Simulation summary

When Mg on Ga's site next to a vacancy of Ga in wurtzite GaN in P63mc (net spin 2 μB at charge -2 and 1 μB at charge -3) is calculated with DFT (r2SCAN) (remark: the pair isn't bound at some charges; such values missed their lab check), the relaxation energy (charge -2, from the geometry of charge -3) is 0.36 eV, the Huang Rhys factor (charge -2, from the geometry of charge -3) is 8.3, the effective phonon energy (charge -2, along the -2/-3 configuration coordinate) is 33 meV, the relaxation energy (charge -3, from the geometry of charge -2) is 0.49 eV, the Huang Rhys factor (charge -3, from the geometry of charge -2) is 11 and the effective phonon energy (charge -3, along the -2/-3 configuration coordinate) is 38 meV. When a pair made of interstitial oxygen and interstitial oxygen in GaInO₄Zn in P2/m (with its cations ordered, net spin 0 μB at charge 0 and 1 μB at charge -1, in a metastable form at charge 0) is calculated with HISS (remark: a lower electronic state was found; it has rearranged away from the named sites; one charge is never the lowest (negative U); the pair isn't bound at some charges; such values missed their lab check), the relaxation energy (charge 0, from the geometry of charge -1) is 3.44 eV. When a pair made of an arsenic atom occupying a silicon lattice site and a vanadium atom occupying a silicon lattice site in 4H-CSi (on the hexagonal site of Si and the quasi-cubic site of Si, net spin 1 μB at charge +1 and 2 μB at charge 0) is calculated with hybrid DFT (HSE06) (remark: such values missed their lab check), the relaxation energy (charge +1, from the geometry of charge 0) is 0.38 eV, the Huang Rhys factor (charge +1, from the geometry of charge 0) is 4.5, the effective phonon energy (charge +1, along the +1/0 configuration coordinate) is 76 meV, the relaxation energy (charge 0, from the geometry of charge +1) is 0.37 eV, the Huang Rhys factor (charge 0, from the geometry of charge +1) is 4.6 and the effective phonon energy (charge 0, along the +1/0 configuration coordinate) is 75 meV. When N on C's site next to a vacancy of C in C in Fd-3m (net spin 2 μB at charge -1 and 1 μB at charge -2) is calculated with DFT (r2SCAN) (remark: from an extrapolated curve; such values missed their lab check), the relaxation energy (charge -2, from the geometry of charge -1) is 0.10 eV and the Huang Rhys factor (charge -2, from the geometry of charge -1) is 1.2. When a pair made of bismuth on a lattice site and bismuth on a lattice site in Si (net spin 1 μB at charge +1 and 0 μB at charge 0) is calculated with DFT (r2SCAN) (remark: one charge is never the lowest (negative U); it has rearranged away from the named sites; the pair isn't bound at some charges; such values missed their lab check), the relaxation energy (charge +1, from the geometry of charge 0) is 0.35 eV. When Nb on Hf's site next to interstitial H in monoclinic HfO2 in P21/c (net spin 1 μB at charge +1 and 0 μB at charge 0, in a metastable form at charge +1) is calculated with DD-r2SCAN (remark: a lower electronic state was found; such values missed their lab check), the relaxation energy (charge +1, from the geometry of charge 0) is 2.96 eV and the relaxation energy (charge 0, from the geometry of charge +1) is 2.55 eV. We ran DFT (r2SCAN) on a pair made of a sulfur atom occupying an oxygen lattice site and a tin atom occupying a silicon lattice site in alpha-quartz O₂Si (net spin 0 μB at charge +2 and 1 μB at charge +1, in a metastable form at charge +2) (remark: it has rearranged away from the named sites; one charge is never the lowest (negative U); one charge would lose its carrier to a band; from an extrapolated curve; such values missed their lab check) and found that its relaxation energy (charge +2, from the geometry of charge +1) is 1.57 eV. When Sb on Y's site in cubic Y2O3 in Ia-3 (on the Y site with 6 O neighbours at a mean 2.28 Å, net spin 1 μB at charge -3 and 0 μB at charge -4) is calculated with hybrid DFT (HSE06) (remark: it has rearranged away from the named sites; one charge is never the lowest (negative U); the same atoms are lower as another defect; such values missed their lab check), the relaxation energy (charge -3, from the geometry of charge -4) is 1.00 eV, the Huang Rhys factor (charge -3, from the geometry of charge -4) is 34, the effective phonon energy (charge -3, along the -3/-4 configuration coordinate) is 24 meV, the relaxation energy (charge -4, from the geometry of charge -3) is 1.06 eV, the Huang Rhys factor (charge -4, from the geometry of charge -3) is 33 and the effective phonon energy (charge -4, along the -3/-4 configuration coordinate) is 27 meV. We ran DD-r2SCAN on a pair made of a magnesium atom occupying a silicon lattice site and interstitial hydrogen in β-N₄Si₃ (net spin 1 μB at charge 0 and 0 μB at charge -1, in a metastable form at charge 0) (remark: from an extrapolated curve; such values missed their lab check) and found that its relaxation energy (charge 0, from the geometry of charge -1) is 0.74 eV and its Huang Rhys factor (charge 0, from the geometry of charge -1) is 9.9. We ran HISS on interstitial tungsten in alpha-Al₂O₃ in R3̄c (net spin 0 μB at charge +6 and 1 μB at charge +5, in a metastable form at charge +5) (remark: the same atoms are lower as another defect; one charge is never the lowest (negative U); an unsure charge correction; such values missed their lab check) and found that its relaxation energy (charge +6, from the geometry of charge +5) is 1.23 eV, its Huang Rhys factor (charge +6, from the geometry of charge +5) is 14, its effective phonon energy (charge +6, along the +6/+5 configuration coordinate) is 78 meV, its relaxation energy (charge +5, from the geometry of charge +6) is 1.25 eV, its Huang Rhys factor (charge +5, from the geometry of charge +6) is 15 and its effective phonon energy (charge +5, along the +6/+5 configuration coordinate) is 77 meV. We ran DFT (r2SCAN) on a nickel atom occupying a lanthanum lattice site in hexagonal La₂O₃ (net spin 2 μB at charge -1 and 1 μB at charge -2, in a metastable form at charge -2) (remark: it has rearranged away from the named sites; such values missed their lab check) and found that its relaxation energy (charge -1, from the geometry of charge -2) is 1.23 eV and its relaxation energy (charge -2, from the geometry of charge -1) is 1.43 eV. We ran hybrid DFT (HSE06) on a copper atom occupying a titanium lattice site in rutile O₂Ti (net spin 5 μB at charge +2 and 4 μB at charge +1, in a metastable form at charge +1) (remark: the same atoms are lower as another defect; depends on the cell's size; from an extrapolated curve; such values missed their lab check) and found that its relaxation energy (charge +2, from the geometry of charge +1) is 1.07 eV and its Huang Rhys factor (charge +2, from the geometry of charge +1) is 34. We ran HISS on a pair made of a silver atom occupying a zinc lattice site and a missing zinc atom in OZn (net spin 2 μB at charge +1 and 1 μB at charge 0) (remark: the spin is unsure; a lower electronic state was found; such values missed their lab check) and found that its relaxation energy (charge +1, from the geometry of charge 0) is 0.93 eV, its Huang Rhys factor (charge +1, from the geometry of charge 0) is 35, its effective phonon energy (charge +1, along the +1/0 configuration coordinate) is 23 meV, its relaxation energy (charge 0, from the geometry of charge +1) is 1.08 eV, its Huang Rhys factor (charge 0, from the geometry of charge +1) is 35 and its effective phonon energy (charge 0, along the +1/0 configuration coordinate) is 27 meV. When C on O's site in monoclinic ZrO2 in P21/c (on the O site with 3 Zr neighbours at a mean 2.09 Å, net spin 2 μB at charge +2 and 1 μB at charge +1, in a metastable form at charge +2) is calculated with DD-r2SCAN (remark: one charge is never the lowest (negative U); such values missed their lab check), the relaxation energy (charge +2, from the geometry of charge +1) is 1.03 eV, the Huang Rhys factor (charge +2, from the geometry of charge +1) is 23, the effective phonon energy (charge +2, along the +2/+1 configuration coordinate) is 38 meV, the relaxation energy (charge +1, from the geometry of charge +2) is 0.98 eV, the Huang Rhys factor (charge +1, from the geometry of charge +2) is 22 and the effective phonon energy (charge +1, along the +2/+1 configuration coordinate) is 38 meV. We ran DFT (r2SCAN) on an aluminum atom occupying a tin lattice site in tetragonal rutile O₂Sn (net spin 1 μB at charge 0 and 0 μB at charge -1) (remark: from an extrapolated curve; such values missed their lab check) and found that its relaxation energy (charge 0, from the geometry of charge -1) is 0.34 eV and its Huang Rhys factor (charge 0, from the geometry of charge -1) is 5.9. We ran HISS on an arsenic atom occupying a nitrogen lattice site in AlN (net spin 1 μB at charge +1 and 0 μB at charge 0) (remark: such values missed their lab check) and found that its relaxation energy (charge +1, from the geometry of charge 0) is 0.82 eV, its Huang Rhys factor (charge +1, from the geometry of charge 0) is 16, its effective phonon energy (charge +1, along the +1/0 configuration coordinate) is 42 meV, its relaxation energy (charge 0, from the geometry of charge +1) is 0.96 eV, its Huang Rhys factor (charge 0, from the geometry of charge +1) is 16 and its effective phonon energy (charge 0, along the +1/0 configuration coordinate) is 53 meV. We ran HISS on Na on Ca's site in CaF2 in Fm-3m (net spin 2 μB at charge +1 and 1 μB at charge 0) (remark: from an extrapolated curve; such values missed their lab check) and found that its relaxation energy (charge +1, from the geometry of charge 0) is 2.63 eV and its Huang Rhys factor (charge +1, from the geometry of charge 0) is 56. We ran DFT (r2SCAN) on a pair made of carbon on a lattice site and carbon on a lattice site in Ge (net spin 0 μB at charge 0 and 1 μB at charge -1) (remark: the pair isn't bound at some charges; from an extrapolated curve; such values missed their lab check) and found that its relaxation energy (charge 0, from the geometry of charge -1) is 0.39 eV and its relaxation energy (charge -1, from the geometry of charge 0) is 0.69 eV. We ran HISS on an iridium atom occupying an indium lattice site in bixbyite In₂O₃ (on the In site with 6 O neighbours at a mean 2.18 Å, net spin 3 μB at charge +3 and 2 μB at charge +2) (remark: such values missed their lab check) and found that its relaxation energy (charge +3, from the geometry of charge +2) is 0.79 eV, its Huang Rhys factor (charge +3, from the geometry of charge +2) is 19, its effective phonon energy (charge +3, along the +3/+2 configuration coordinate) is 36 meV, its relaxation energy (charge +2, from the geometry of charge +3) is 0.85 eV, its Huang Rhys factor (charge +2, from the geometry of charge +3) is 19 and its effective phonon energy (charge +2, along the +3/+2 configuration coordinate) is 39 meV. When Sr on Ga's site in beta-Ga2O3 in C2/m (on the Ga site with 6 O neighbours at a mean 2.00 Å, net spin 2 μB at charge +1 and 1 μB at charge 0, in a metastable form at charge 0) is calculated with hybrid DFT (HSE06) (remark: the same atoms are lower as another defect; from an extrapolated curve; such values missed their lab check), the relaxation energy (charge +1, from the geometry of charge 0) is 1.03 eV and the Huang Rhys factor (charge +1, from the geometry of charge 0) is 27. When Rh on Mg's site in MgO in Fm-3m (net spin 1 μB at charge +2 and 0 μB at charge +1) is calculated with HISS (remark: such values missed their lab check), the relaxation energy (charge +2, from the geometry of charge +1) is 1.11 eV, the Huang Rhys factor (charge +2, from the geometry of charge +1) is 14, the effective phonon energy (charge +2, along the +2/+1 configuration coordinate) is 77 meV, the relaxation energy (charge +1, from the geometry of charge +2) is 1.14 eV, the Huang Rhys factor (charge +1, from the geometry of charge +2) is 14 and the effective phonon energy (charge +1, along the +2/+1 configuration coordinate) is 76 meV. We ran HISS on a vacancy of O in wurtzite BeO in P63mc (net spin 1 μB at charge -3 and 0 μB at charge -4, in a metastable form at charge -3) (remark: one charge is never the lowest (negative U); the same atoms are lower as another defect; an unsure charge correction; such values missed their lab check) and found that its relaxation energy (charge -3, from the geometry of charge -4) is 1.99 eV and its relaxation energy (charge -4, from the geometry of charge -3) is 1.44 eV. When an arsenic atom occupying a tellurium lattice site in CdTe (net spin 1 μB at charge 0 and 0 μB at charge -1) is calculated with DD-r2SCAN (remark: one charge is never the lowest (negative U); from an extrapolated curve; such values missed their lab check), the relaxation energy (charge 0, from the geometry of charge -1) is 0.12 eV and the Huang Rhys factor (charge 0, from the geometry of charge -1) is 14. When a pair made of a missing oxygen atom and interstitial hydrogen in ordered Hf₀.₅Zr₀.₅O₂ in Pc (on the O site with 1 Hf + 2 Zr neighbours at a mean 2.11 Å, net spin 0 μB at charge +1 and 1 μB at charge 0) is calculated with hybrid DFT (HSE06) (remark: one charge is never the lowest (negative U); such values missed their lab check), the relaxation energy (charge +1, from the geometry of charge 0) is 0.94 eV, the Huang Rhys factor (charge +1, from the geometry of charge 0) is 22, the effective phonon energy (charge +1, along the +1/0 configuration coordinate) is 35 meV and the effective phonon energy (charge 0, along the +1/0 configuration coordinate) is 31 meV. We ran hybrid DFT (HSE06) on Bi on Ga's site in zinc-blende GaAs in F-43m (remark: unreliable, as a larger cell changes the relaxation energy greatly) and found that its relaxation energy (hole capture at charge 0) is 0.27 eV. When a missing sulfur atom in 2H-S₂W in P6₃/mmc (net spin 0 μB at charge 0 and 1 μB at charge -1) is calculated with hybrid DFT (HSE06) (remark: such values missed their lab check), the relaxation energy (charge 0, from the geometry of charge -1) is 0.10 eV, the Huang Rhys factor (charge 0, from the geometry of charge -1) is 6.1, the effective phonon energy (charge 0, along the 0/-1 configuration coordinate) is 17 meV, the relaxation energy (charge -1, from the geometry of charge 0) is 0.10 eV, the Huang Rhys factor (charge -1, from the geometry of charge 0) is 6.3 and the effective phonon energy (charge -1, along the 0/-1 configuration coordinate) is 17 meV. We ran hybrid DFT (HSE06) on a missing germanium atom in alpha-quartz GeO₂ in P3₁21 (net spin 1 μB at charge -3 and 0 μB at charge -4) (remark: one charge is never the lowest (negative U); an unsure charge correction; such values missed their lab check) and found that its relaxation energy (charge -4, from the geometry of charge -3) is 1.48 eV.